Within DFT-r2SCAN, hexagonal GaTi3N2 in P6_3/mmc is found to have a density ρ of 5.68 g/cm3, an energy relative to competing phases of 21 meV/atom, a cohesive energy of 5.93 eV atom⁻¹ and a total density of states (TDOS) at E_F of 0.58 per eV per atom.
rhombohedral RbNa3Ag8 in R3m was studied in DFT-r2SCAN, where its density ρ equals 6.44 g/cm3, its energy relative to competing phases equals 41 meV/atom, its cohesive energy equals 2.26 eV atom⁻¹ and its total density of states (TDOS) at E_F equals 0.28 per eV per atom.